Computed values

Formula & System & Theory & Remark & ²H quadrupolar coupling constant (C_Q) [MHz] & Asymmetry parameter η of the electric field gradient tensor \\
\hline
amorphous InGaZnO4 & H atom (of a hydroxyl; nearest O at 0.982 and 1.90 Å; its O has Ga at 1.90 Å (which has 4 O), In at 2.32 Å (6 O)) at interstitial H (charge -1; as a hydroxyl; nearest metals Ga at 2.4 Å, Zn at 2.6 Å, In at 2.8 Å, Ga at 3.1 Å and Zn at 3.3 Å) & DFT-r2SCAN & such values missed their lab check, which had only other elements; a learned potential made the glass; metals trap two of the electrons, and in HSE06 such forms are almost never as stable as charge +1; includes a lasting rearrangement of the glass & 0.242 & 0.10 \\